Simulation summary

[HSE06 on r2SCAN geometries] low-density amorphous InGaZnO₄ (5.53 g/cm³), In atom (with a share of the trapped electrons; neighbours O at 2.16, 2.19 and 2.21 Å; nearest metal Zn at 2.99 Å; 2.16 Å from the defect) at an O vacancy holding one H (charge -1; as H on metal; the missing O was bonded to 1 In, 1 Ga and 2 Zn; nearest metals Ga at 1.9 Å, Zn at 2.0 Å, In at 2.2 Å, Zn at 2.7 Å and Ga at 3.5 Å) (remark: such values missed their lab check, which had only other elements; a learned potential made the glass; it may ionize in a larger cell; metals trap two of the electrons, and in HSE06 such forms are almost never as stable as charge +1): QCC C_Q for In-115 = -181 MHz, quadrupolar asymmetry = 0.72